DFT results

When Sb on C's site in C in Fd-3m (charge 0, spin 1/2, about C3v symmetry, nucleus: C with 4 C at 1.53 to 1.57 Å, 2.97 Å from the atom with the most spin, mean of 3 alike) is calculated with HSE06 (remark: the cell is far too small for this state), the smallest-magnitude principal component of the carbon-13 HFC tensor is 39.1 MHz, the A(¹³C) principal value (second largest in magnitude) is 39.8 MHz, the ¹³C hyperfine tensor eigenvalue with the largest absolute value is 42.1 MHz and the core spin-polarisation contribution to the ¹³C Fermi contact term is 0.41 MHz.